Calculated properties

Na2Li2MgZnTe4 (space group Cm)
functional: r²SCAN
bulk modulus B: 26 GPa

intermetallic Hf8Sn (space group I4/mmm, tetragonal)
functional: PBEsol
bulk modulus B: 111 GPa

ordered Li2Zr0.5Ti0.5O3 (space group C2, monoclinic)
functional: SevenNet-l3i5 (machine-learned potential)
bulk modulus B: 109 GPa

intermetallic CoNi5Zn6 (space group Cmmm, orthorhombic)
functional: PET-OMat-S (machine-learned potential)
bulk modulus B: 149 GPa

Mg2Zn4SSe5 (space group P3m1, trigonal)
functional: PBEsol
bulk modulus B: 59 GPa

silver zinc silicide Ag2ZnSi2 (space group C2/m, monoclinic)
functional: PBEsol
bulk modulus B: 96 GPa

lutetium bismuth oxide LuBiO3 (space group Pnma, orthorhombic)
functional: SevenNet-0+D3(BJ) (machine-learned potential)
bulk modulus B: 130 GPa

francium gold selenide FrAu3Se2 (space group C2/m, monoclinic)
functional: PBEsol
bulk modulus B: 12 GPa

ordered LiIn0.5Ga0.5S2 (space group I-4, tetragonal)
functional: PBEsol
bulk modulus B: 43 GPa

intermetallic RhCu4Al5 (space group P4/m, tetragonal)
functional: PET-MAD-S 1.6 (machine-learned potential)
bulk modulus B: 130 GPa

CaYS2 (space group P63/mmc)
functional: SevenNet-0 (machine-learned potential)
bulk modulus B: 68 GPa

Fe6GeGa (space group P-6m2, hexagonal)
functional: SevenNet-0 (machine-learned potential)
bulk modulus B: 112 GPa

Sr2AgCuBiAs (space group Cm, monoclinic)
functional: PET-OMat-S (machine-learned potential)
bulk modulus B: 43 GPa

intermetallic HfPtZn (space group P-62m, hexagonal)
functional: SevenNet-0 (machine-learned potential)
bulk modulus B: 152 GPa

platinum palladium nickel germanide PtPdNi2Ge4 (space group Pm, monoclinic)
functional: MACE-MPA-0 (machine-learned potential)
bulk modulus B: 122 GPa

intermetallic Y3Ag2Ga (space group C2/m, monoclinic)
functional: PBEsol
bulk modulus B: 75 GPa

intermetallic Co6Pd (space group I4/mmm, tetragonal)
functional: PBEsol
bulk modulus B: 233 GPa

Nb2IrCo3 (space group P63/mmc)
functional: PBEsol
bulk modulus B: 274 GPa

TaPtSe3Te (space group Cm, monoclinic)
functional: rVV10
bulk modulus B: 39 GPa

intermetallic TiTaMo3 (space group Fmm2, orthorhombic)
functional: PBEsol
bulk modulus B: 224 GPa

Cs2YbCl4 (space group I4/mmm)
functional: PET-OMat-S (machine-learned potential)
bulk modulus B: 16 GPa

ZrScCo4Al2 (space group P4/mmm)
functional: PBEsol
bulk modulus B: 157 GPa

Hf5Ti3C8 (space group C2/m)
functional: PET-OMat-S (machine-learned potential)
bulk modulus B: 215 GPa

intermetallic Mg3RhCu2In3 (space group P-62m, hexagonal)
functional: PBEsol
bulk modulus B: 73 GPa

intermetallic CoPt4Ni (space group P4/mmm, tetragonal)
functional: PET-OMat-S (machine-learned potential)
bulk modulus B: 208 GPa

NaAl2TaO6 (space group R-3)
functional: SevenNet-0 (machine-learned potential)
bulk modulus B: 136 GPa

strontium indium phosphide SrInP (space group P4/nmm, tetragonal)
functional: PET-OMat-S (machine-learned potential)
bulk modulus B: 35 GPa

intermetallic Zr2CoNiBi2 (space group P-4m2, tetragonal)
functional: MACE-MPA-0 (machine-learned potential)
bulk modulus B: 132 GPa

calcium zinc aluminum silicide CaZn2AlSi (space group I-4m2, tetragonal)
functional: PET-OMAD-S (machine-learned potential)
bulk modulus B: 68 GPa

Sc3Ni2Ga (space group P4/mmm)
functional: PBEsol
bulk modulus B: 107 GPa

ordered BeZnTe1.5Se0.5 (space group Pm, monoclinic)
functional: PET-MAD-S 1.6+D3(BJ) (machine-learned potential)
bulk modulus B: 56 GPa

calcium magnesium antimonide CaMgSb (space group I4/mmm, tetragonal)
functional: PBEsol
bulk modulus B: 46 GPa